At the HSE06 ΔSCF on r²SCAN+rVV10 geometries level, a Hf atom (in C13H17Hf; bonded to 11 C, and to O of the surface) of the adsorbed product of the step O-H* + Hf(MeCp)2Me(OMe) → O-Hf(MeCp)2Me* + MeOH on hydroxylated m-HfO2(-111) with terminal and bridging OH coverages of 2.3 and 2.3 nm⁻² (areal coverage of 0.76 per square nanometer) (remark: not checked against measurements; the product may have lower forms; less sure for a transition metal in a compound) shows a core-level Hf 4f7/2 binding-energy shift (relative to Hf bonded to O and 11 C in gaseous Hf(MeCp)2Me(OMe)) of -0.24 eV.
At the PBEsol ΔSCF on r²SCAN+rVV10 geometries level, a Hf atom (bonded to 4 N, and to O of the surface) of intact adsorbed Hf(NEtMe)4 on amorphous SiO2 after drying, with 1.4 free OH/nm² and exposed, strained Si centers (areal coverage of 0.69 per square nanometer) (remark: not checked against measurements; one small patch, and a learned potential made the glass; the surface is metastable, as it has a lower form; at best metastable, as a reacted form is lower; less sure for a transition metal in a compound) shows a Hf 4f7/2 binding energy shift relative to Hf bonded to 4 N in gas-phase Hf(NEtMe)4 of 1.36 eV.